First-principles data

crystal, theory, highest phonon frequency ω_max [cm^-1], ⟨ωph⟩ [cm^-1], TD derived from the average phonon frequency [K], width of the widest forbidden frequency range between phonon bands [cm^-1], vibrational zero-point energy [meV/atom], specific heat at constant volume at 298 K [J/(g K)]
tetragonal Nb4N3, r2SCAN meta-GGA, 606, 325, 623, 183, 60.4, 0.334